Calculated properties

Calculations on the (301)[010] symmetric tilt grain boundary in rutile TiO2 with r2SCAN (remark: not checked against measurements; may depend on the cell's size) yield a separation work with plain, relaxed crystal surfaces as the final state of 2.15 J m⁻².
With r2SCAN, we obtain for symmetric [1-210] tilt GB on the (10-15) plane in hcp Hf (remark: not checked against measurements; may depend on the cell's size) a separation work with plain, relaxed crystal surfaces as the final state of 3.08 J m⁻².
Calculations on the Σ65 (11 3 0)[001] symmetric tilt grain boundary in bcc Ta with r2SCAN (remark: not checked against measurements) yield a separation work with plain, relaxed crystal surfaces as the final state of 3.99 J m⁻² and a perfect-crystal cleavage energy for the planes of the boundary of 5.52 J m⁻².
Calculations on the (11-26)[1-100] symmetric tilt grain boundary in hcp Os with r2SCAN (remark: not checked against measurements) yield a separation work with plain, relaxed crystal surfaces as the final state of 5.66 J m⁻² and a perfect-crystal cleavage energy for the planes of the boundary of 8.07 J m⁻².